Calculations on tetragonal ThScAl (space group P4mm, #99) with r2SCAN yield a volume of 24 Å³/atom.
Calculations on rhombohedral CoNi2Ga3Ge (space group R-3m, #166) with r2SCAN yield a volume of 13 Å³/atom.